With the RPA on formation and cohesion (on r2SCAN's orbitals), we obtain for Cu2 Mg1 O2 [I4₁/amd, tetragonal] an ACFDT-RPA formation energy of -1.31 eV per atom and a RPA atomization energy per atom of 3.86 eV per atom.
With DFT-r2SCAN, we obtain for Fe4 Ge7 Zr4 [I4/mmm, tetragonal] a maximum atomic magnetic moment μ_max of 2.31 μB, a magnetization of 0.00 T, a magnitude of the spin polarization at the Fermi level of 0.00 % and an energetic preference for ferromagnetism over the lowest-lying alternative ordering of -42 meV per magnetic atom.